First-principles data

| compound | case | functional | electron affinity [eV] |
|---|---|---|---|
| WS2 | ultrathin sheet, on the lattice of WSe2 | PBE | 4.57 |